Q: What does optPBE-vdW give for the cubic Fr$_2$NaFeCl$_6$ (110) surface (Fm$\bar{3}$m, #225) (t$_{film}$ = 11.0 Å) (remark: doubtful: it includes the strain energy of another functional's geometry)?
A: The surface energy is 0.33 J/m2.

Q: What does r2SCAN+rVV10 give for the monoclinic SrMn$_2$F$_6$ (010) surface (C2/m, #12) (t$_{film}$ = 6.1 Å) (remark: not the ground state; doubtful: it includes the strain energy of another functional's geometry)?
A: The surface energy is 0.56 J/m2.

Task: estimate the PET-MAD-S 1.6 (machine-learned potential) result for the tetragonal ZrTa$_5$Nb$_4$ (101) surface (P4/mmm, #123) (t$_{film}$ = 9.7 Å).
Answer: surface energy 2.50 J/m2

Task: estimate the SevenNet-0 (machine-learned potential) result for the rhombohedral PtPdSi$_4$ (11$\bar{2}$0) surface (R$\bar{3}$m, #166) (t$_{film}$ = 4.1 Å).
Answer: surface energy 0.73 J/m2

Task: estimate the DFT-HSE06 result for the (010) surface of MnFe3Co (Imm2) (3.5 Å film) (remark: doubtful: it includes the strain energy of another functional's geometry).
Answer: surface energy 1.02 J/m2

Q: What does SOGGA give for the (001) surface of AlSb (P42/mnm) (10.9 Å film) (remark: doubtful: it includes the strain energy of another functional's geometry)?
A: The surface energy is 0.54 J/m2.

Q: What does DFT-r2SCAN give for the rhombohedral Cd$_5$S$_2$Se$_3$ (11$\bar{2}$0) surface (R3m, #160) (t$_{film}$ = 8.5 Å)?
A: The surface energy is 0.38 J/m2.

Task: estimate the DFT-HSE06 result for the trigonal Pb$_5$CdS$_6$ (10$\bar{1}$0) surface (P$\bar{3}$m1, #164) (t$_{film}$ = 10.7 Å).
Answer: surface energy 0.36 J/m2

Q: What does SevenNet-l3i5 (machine-learned potential) give for the (110) surface of HfNiGe (F-43m) (10.2 Å film)?
A: The surface energy is 1.57 J/m2.

Task: estimate the DFT-r2SCAN result for the hexagonal MgLaPd (10$\bar{1}$0) surface (P$\bar{6}$2m, #189) (t$_{film}$ = 19.8 Å).
Answer: surface energy 1.03 J/m2

Q: What does DFT-HSE06 give for the cubic ZrNH (110) surface (F$\bar{4}$3m, #216) (t$_{film}$ = 7.0 Å)?
A: The surface energy is 1.34 J/m2.

Task: estimate the DFT-PBEsol result for the monoclinic NiWO$_4$ (110) surface (P2/c, #13) (t$_{film}$ = 10.6 Å) (remark: not the ground state).
Answer: surface energy 0.84 J/m2

Q: What does DFT-HSE06 give for the tetragonal CoNi$_2$Ga$_3$ (101) surface (P4/mmm, #123) (t$_{film}$ = 10.7 Å) (remark: doubtful: it includes the strain energy of another functional's geometry)?
A: The surface energy is 1.84 J/m2.

Q: What does DFT-HSE06 give for the tetragonal Hf$_5$PtZn$_4$ (101) surface (P4/mmm, #123) (t$_{film}$ = 6.5 Å) (remark: doubtful: it includes the strain energy of another functional's geometry)?
A: The surface energy is 1.84 J/m2.

Q: What does DFT-HSE06 give for the monoclinic SrBiF$_5$ (010) surface (C2/c, #15) (t$_{film}$ = 8.0 Å)?
A: The surface energy is 0.43 J/m2.

Task: estimate the DFT-HSE06 result for the monoclinic Zr$_2$TiN$_2$ (010) surface (C2/m, #12) (t$_{film}$ = 6.9 Å) (remark: doubtful: it includes the strain energy of another functional's geometry).
Answer: surface energy 1.69 J/m2

Q: What does DFT-r2SCAN give for the tetragonal Co$_2$PtNi (100) surface (I4/mmm, #139) (t$_{film}$ = 7.2 Å)?
A: The surface energy is 2.31 J/m2.

Task: estimate the DFT-r2SCAN result for the hexagonal Y$_2$Pt$_3$Cu (10$\bar{1}$0) surface (P6$_3$/mmc, #194) (t$_{film}$ = 4.7 Å).
Answer: surface energy 1.57 J/m2

Task: estimate the r2SCAN+SOC result for the tetragonal TiNb$_2$CN$_2$ (110) surface (I4/mmm, #139) (t$_{film}$ = 4.3 Å) (remark: doubtful: it includes the strain energy of another functional's geometry).
Answer: surface energy 1.49 J/m2

Task: estimate the DFT-PBEsol result for the tetragonal Au$_4$Ag$_3$Al (110) surface (P4/mmm, #123) (t$_{film}$ = 6.3 Å).
Answer: surface energy 1.10 J/m2

Q: What does HSEsol give for the (0001) surface of Rh2In3 (P-3m1) (5.5 Å film) (remark: doubtful: it includes the strain energy of another functional's geometry)?
A: The surface energy is 1.19 J/m2.

Task: estimate the Stillinger-Weber (force field) result for the (010) surface of CdHg2S3 (Cc) (6.2 Å film).
Answer: surface energy 0.79 J/m2

Q: What does optB88-vdW give for the monoclinic Ba$_2$HgAsSb (100) surface (P2$_1$/m, #11) (t$_{film}$ = 15.3 Å) (remark: doubtful: it includes the strain energy of another functional's geometry)?
A: The surface energy is 0.40 J/m2.

Q: What does DFT-PBEsol give for the (010) surface of Sc6PAs5 (C2/m) (11.4 Å film)?
A: The surface energy is 1.48 J/m2.

Q: What does EAM (force field) give for the orthorhombic Fe$_6$PdNi$_5$ (010) surface (Cmmm, #65) (t$_{film}$ = 5.3 Å)?
A: The surface energy is 1.70 J/m2.

Task: estimate the DFT (LDA) result for the monoclinic Cu$_2$In$_2$Sb (110) surface (C2/m, #12) (t$_{film}$ = 10.5 Å) (remark: doubtful: it includes the strain energy of another functional's geometry).
Answer: surface energy 0.42 J/m2

Task: estimate the optPBE-vdW result for the tetragonal Na$_2$CrO$_4$ (100) surface (I$\bar{4}$2m, #121) (t$_{film}$ = 5.5 Å) (remark: doubtful: it includes the strain energy of another functional's geometry).
Answer: surface energy 0.36 J/m2

Q: What does r2SCAN+rVV10 give for the (10-10) surface of Rh7Ni2 (P-31m) (7.9 Å film)?
A: The surface energy is 2.81 J/m2.

Q: What does DFT-HSE06 give for the (10-10) surface of Ba3FeSb2O6 (P-3m1) (10.0 Å film) (remark: not the ground state; doubtful: it includes the strain energy of another functional's geometry)?
A: The surface energy is 0.42 J/m2.

Task: estimate the SOGGA result for the orthorhombic MnVSb$_2$O$_8$ (100) surface (Cmmm, #65) (t$_{film}$ = 9.7 Å) (remark: doubtful: it includes the strain energy of another functional's geometry).
Answer: surface energy 0.62 J/m2

Task: estimate the r2SCAN+D3(BJ)-ATM result for the tetragonal TaMoO$_4$ (110) surface (I4$_1$md, #109) (t$_{film}$ = 4.9 Å).
Answer: surface energy 1.71 J/m2

Q: What does PET-MAD-S 1.6 (machine-learned potential) give for the orthorhombic Ti$_2$VSi$_3$ (010) surface (Amm2, #38) (t$_{film}$ = 9.3 Å)?
A: The surface energy is 2.34 J/m2.